Simulation summary

Sn2Sb2Te5 (C2/m) by r2SCAN+rVV10 -> formation energy per atom -0.16 eV per atom
triclinic GeSeS₃ (P1) by r2SCAN+rVV10 -> formation energy per atom -0.22 eV per atom
monoclinic Li₃In₂Se₄F (Cm) by r²SCAN -> formation energy per atom -1.44 eV per atom
orthorhombic BiAl₂O₅ (Pmc2₁) by r2SCAN+rVV10 -> formation energy per atom -2.48 eV per atom
BiScTe3 (R-3m) by r2SCAN+rVV10 -> formation energy per atom -0.82 eV per atom
monoclinic MgTiO₂ (C2) by r2SCAN+U -> formation energy per atom -2.73 eV per atom
hexagonal WTe (P6₃/m) by r²SCAN -> formation energy per atom -0.07 eV per atom
rhombohedral MgTe (magnesium telluride) (R3m) by r2SCAN+rVV10 -> formation energy per atom -0.89 eV per atom; vs lab value: MgTe (wurtzite, P63mc): formation enthalpy -209.2 kJ/mol, or -1.084 eV/atom (298 K)
orthorhombic Ba₂Ru₂ZnSb₄ (Cmcm) by r²SCAN -> formation energy per atom -0.57 eV per atom
orthorhombic SrPt (Cmcm) by r²SCAN -> formation energy per atom -0.87 eV per atom
hexagonal NiS (nickel(II) sulfide) (P6₃/mmc) by r²SCAN -> formation energy per atom -0.47 eV per atom; vs lab value: NiS (α): formation enthalpy -82 kJ/mol
NaIn4As3 (R-3m) by r2SCAN+rVV10 -> formation energy per atom -0.30 eV per atom
CuSn2Bi3 (P3) by r2SCAN+rVV10 -> formation energy per atom 0.03 eV per atom
tetragonal MgAl₂S₄ (magnesium thioaluminate) (I4̄) by r2SCANh -> formation energy per atom -1.43 eV per atom
tetragonal BaCo₂C₂ (P4/mbm) by r²SCAN -> formation energy per atom 0.19 eV per atom
monoclinic Ga₂TeF₄ (Pc) by r2SCAN+rVV10 -> formation energy per atom -2.29 eV per atom
triclinic GaMoTe₂ (P1) by r2SCAN+rVV10 -> formation energy per atom -0.29 eV per atom
Hf7ZrO16 (P1) by PBE0 -> formation energy per atom -3.62 eV per atom
orthorhombic Cu₅Se₃ (Pmmn) by r2SCAN+rVV10 -> formation energy per atom -0.12 eV per atom
triclinic CoSi₂Bi (P1̄) by r2SCAN+rVV10 -> formation energy per atom -0.26 eV per atom
monoclinic BaAl₂TeO₆ (Pc) by r²SCAN -> formation energy per atom -2.54 eV per atom
monoclinic MoSn₃As₆ (P2₁) by r2SCAN+rVV10 -> formation energy per atom -0.06 eV per atom
tetragonal ordered BaGe₀.₅Si₀.₅P₂ (I4̄) by r²SCAN -> formation energy per atom -0.78 eV per atom
monoclinic AgGeF₃ (P2₁/c) by r²SCAN -> formation energy per atom -1.92 eV per atom
rhombohedral Al₂CO (aluminum monoxycarbide) (R3̄m) by r²SCAN -> formation energy per atom -1.42 eV per atom
orthorhombic Mn₃Ga₃C (Pbcm) by PBEsol -> formation energy per atom -0.06 eV per atom
ZnWO3 (C2/c) by r2SCAN+U -> formation energy per atom -1.79 eV per atom
TiP3N6 (C2/c) by r2SCAN+rVV10 -> formation energy per atom -0.77 eV per atom
tetragonal CaLaCo₂N₂ (P4̄m2) by r²SCAN -> formation energy per atom -0.76 eV per atom
monoclinic Mg₃Au₂Al₅ (P2₁/m) by r²SCAN -> formation energy per atom -0.26 eV per atom
tetragonal V₆InSn (P4/mmm) by r²SCAN -> formation energy per atom -0.05 eV per atom
monoclinic MgVP₂O₆N (C2) by r2SCAN+U -> formation energy per atom -2.42 eV per atom